Calculated properties

Pd2CaSr7O12 (R32), holes by r2SCAN+SOC → S (300 K, doping 1e+18 cm⁻³) 583 μV/K, S (300 K, doping 1e+19 cm⁻³) 386 μV/K, S (300 K, doping 1e+20 cm⁻³) 204 μV/K, S (300 K, doping 1e+21 cm⁻³) 94 μV/K
MgSiTeO6 (P-31c) by r2SCAN (remark: without LO-TO splitting) → highest Γ-point phonon frequency 833 cm^-1